First-principles data

Mo replacing Si at the (131) twin boundary of C54-type TiSi2, 2.74 solutes/nm², a < b < c setting / r²SCAN / shortest Mo–Si interatomic distance: 2.45 Å / shortest Mo–Ti interatomic distance: 2.77 Å / molybdenum solute charge by Bader partitioning: 0.03 e / GB expansion along the plane normal, referenced to the clean GB: 0.12 Å